r²SCAN run on V_O in amorphous In-Ga-O (In:Ga = 3:1 at. ratio), S2 (180-atom structural model) (remark: a learned potential made the glass; not checked against measurements) finished: mean energy over all O sites, relative to the most stable form found (charge +2, each only locally relaxed) = 1.70 eV, standard deviation of the energy over all O sites (charge +2, each only locally relaxed) = 0.80 eV
r²SCAN run on H interstitial in low-density amorphous InGaZnO4 (5.24 g/cm³), S4 (168-atom structural model) (remark: a learned potential made the glass; not checked against measurements) finished: mean energy over all O sites, relative to the most stable form found (charge +1) = 0.84 eV, standard deviation of the energy over all O sites (charge +1) = 0.35 eV
r²SCAN run on oxygen vacancy in amorphous In–Ga–Zn–O (In:Ga:Zn = 1:2:1), S4 (171-atom structural model) (remark: a learned potential made the glass; not checked against measurements) finished: mean energy over all O sites, relative to the most stable form found (charge +2, each only locally relaxed) = 2.25 eV, standard deviation of the energy over all O sites (charge +2, each only locally relaxed) = 0.93 eV
r²SCAN run on H_i defect in amorphous Ga-Zn oxide, cation ratio Ga:Zn = 2:1, S5 (168-atom structural model) (remark: a learned potential made the glass; not checked against measurements) finished: mean energy over all O sites, relative to the most stable form found (charge +1) = 0.70 eV, standard deviation of the energy over all O sites (charge +1) = 0.35 eV
r²SCAN run on interstitial H in amorphous In-Ga oxide (In:Ga = 2:1), 180-atom sample no. 3 (remark: a learned potential made the glass; not checked against measurements) finished: mean energy over all O sites, relative to the most stable form found (charge +1) = 0.96 eV, standard deviation of the energy over all O sites (charge +1) = 0.42 eV
r²SCAN run on an O vacancy in amorphous In-Ga-Zn oxide (In:Ga:Zn = 5:1:3), 168-atom sample no. 1 (remark: a learned potential made the glass; not checked against measurements) finished: mean energy over all O sites, relative to the most stable form found (charge +2, each only locally relaxed) = 1.46 eV, standard deviation of the energy over all O sites (charge +2, each only locally relaxed) = 0.72 eV
r²SCAN run on V_O in amorphous In-Zn-O (In:Zn = 1:1 at. ratio), S4 (162-atom structural model) (remark: a learned potential made the glass; not checked against measurements) finished: mean energy over all O sites, relative to the most stable form found (charge +2, each only locally relaxed) = 1.44 eV, standard deviation of the energy over all O sites (charge +2, each only locally relaxed) = 0.62 eV
r²SCAN run on H interstitial in amorphous In-Ga-Zn-O (In:Ga:Zn = 2:1:3), S6 (162-atom structural model) (remark: a learned potential made the glass; not checked against measurements) finished: mean energy over all O sites, relative to the most stable form found (charge +1) = 1.06 eV, standard deviation of the energy over all O sites (charge +1) = 0.38 eV
r²SCAN run on oxygen vacancy in amorphous In–Ga–Zn–O (In:Ga:Zn = 1:4:1), S2 (174-atom structural model) (remark: a learned potential made the glass; not checked against measurements) finished: mean energy over all O sites, relative to the most stable form found (charge +2, each only locally relaxed) = 1.40 eV, standard deviation of the energy over all O sites (charge +2, each only locally relaxed) = 0.74 eV
r²SCAN run on V_O in amorphous Ga-Zn-O (Ga:Zn = 1:2 at. ratio), S2 (156-atom structural model) (remark: a learned potential made the glass; not checked against measurements) finished: mean energy over all O sites, relative to the most stable form found (charge +2, each only locally relaxed) = 1.96 eV, standard deviation of the energy over all O sites (charge +2, each only locally relaxed) = 0.79 eV
r²SCAN run on O vacancy in a-Ga2O3, S8 (180-atom structural model) (remark: a learned potential made the glass; not checked against measurements) finished: mean energy over all O sites, relative to the most stable form found (charge +2, each only locally relaxed) = 1.68 eV, standard deviation of the energy over all O sites (charge +2, each only locally relaxed) = 0.70 eV
r²SCAN run on H_i defect in amorphous In-Zn oxide, cation ratio In:Zn = 1:5, S2 (150-atom structural model) (remark: a learned potential made the glass; not checked against measurements) finished: mean energy over all O sites, relative to the most stable form found (charge +1) = 0.93 eV, standard deviation of the energy over all O sites (charge +1) = 0.35 eV
r²SCAN run on interstitial H in amorphous In-Ga-Zn oxide (In:Ga:Zn = 1:3:6), 154-atom sample no. 4 (remark: a learned potential made the glass; not checked against measurements) finished: mean energy over all O sites, relative to the most stable form found (charge +1) = 0.64 eV, standard deviation of the energy over all O sites (charge +1) = 0.35 eV
r²SCAN run on H_i defect in amorphous Ga-Zn oxide, cation ratio Ga:Zn = 1:5, S3 (150-atom structural model) (remark: a learned potential made the glass; not checked against measurements) finished: mean energy over all O sites, relative to the most stable form found (charge +1) = 0.73 eV, standard deviation of the energy over all O sites (charge +1) = 0.38 eV
r²SCAN run on an O vacancy in amorphous In-Zn oxide (In:Zn = 2:1), 168-atom sample no. 8 (remark: a learned potential made the glass; not checked against measurements) finished: mean energy over all O sites, relative to the most stable form found (charge +2, each only locally relaxed) = 1.74 eV, standard deviation of the energy over all O sites (charge +2, each only locally relaxed) = 0.64 eV
r²SCAN run on V_O in amorphous In-Ga-O (In:Ga = 1:2 at. ratio), S7 (180-atom structural model) (remark: a learned potential made the glass; not checked against measurements) finished: mean energy over all O sites, relative to the most stable form found (charge +2, each only locally relaxed) = 2.00 eV, standard deviation of the energy over all O sites (charge +2, each only locally relaxed) = 0.73 eV
r²SCAN run on oxygen vacancy in amorphous In–Ga–Zn–O (In:Ga:Zn = 3:1:1), S8 (168-atom structural model) (remark: a learned potential made the glass; not checked against measurements) finished: mean energy over all O sites, relative to the most stable form found (charge +2, each only locally relaxed) = 1.74 eV, standard deviation of the energy over all O sites (charge +2, each only locally relaxed) = 0.81 eV
r²SCAN run on oxygen vacancy in amorphous In–Ga–Zn–O (In:Ga:Zn = 3:2:1), S7 (174-atom structural model) (remark: a learned potential made the glass; not checked against measurements) finished: mean energy over all O sites, relative to the most stable form found (charge +2, each only locally relaxed) = 1.33 eV, standard deviation of the energy over all O sites (charge +2, each only locally relaxed) = 0.68 eV
r²SCAN run on H interstitial in amorphous In-Ga-Zn-O (In:Ga:Zn = 4:2:3), S2 (168-atom structural model) (remark: a learned potential made the glass; not checked against measurements) finished: mean energy over all O sites, relative to the most stable form found (charge +1) = 0.96 eV, standard deviation of the energy over all O sites (charge +1) = 0.36 eV
r²SCAN run on H interstitial in amorphous In-Ga-Zn-O (In:Ga:Zn = 2:1:1), S5 (171-atom structural model) (remark: a learned potential made the glass; not checked against measurements) finished: mean energy over all O sites, relative to the most stable form found (charge +1) = 1.05 eV, standard deviation of the energy over all O sites (charge +1) = 0.41 eV
r²SCAN run on H interstitial in amorphous In-Ga-Zn-O (In:Ga:Zn = 1:3:2), S7 (168-atom structural model) (remark: a learned potential made the glass; not checked against measurements) finished: mean energy over all O sites, relative to the most stable form found (charge +1) = 0.77 eV, standard deviation of the energy over all O sites (charge +1) = 0.36 eV
r²SCAN run on oxygen vacancy in amorphous In–Ga–Zn–O (In:Ga:Zn = 5:1:6), S1 (162-atom structural model) (remark: a learned potential made the glass; not checked against measurements) finished: mean energy over all O sites, relative to the most stable form found (charge +2, each only locally relaxed) = 1.44 eV, standard deviation of the energy over all O sites (charge +2, each only locally relaxed) = 0.71 eV
r²SCAN run on interstitial H in amorphous In-Ga-Zn oxide (In:Ga:Zn = 1:1:2), 162-atom sample no. 1 (remark: a learned potential made the glass; not checked against measurements) finished: mean energy over all O sites, relative to the most stable form found (charge +1) = 0.73 eV, standard deviation of the energy over all O sites (charge +1) = 0.35 eV
r²SCAN run on V_O in amorphous In-Ga-O (In:Ga = 1:5 at. ratio), S7 (180-atom structural model) (remark: a learned potential made the glass; not checked against measurements) finished: mean energy over all O sites, relative to the most stable form found (charge +2, each only locally relaxed) = 1.64 eV, standard deviation of the energy over all O sites (charge +2, each only locally relaxed) = 0.80 eV